1. Hg3ZrSe2Cl6 [P21/c]: r2SCAN+rVV10 elastic constant C46 -5.1 GPa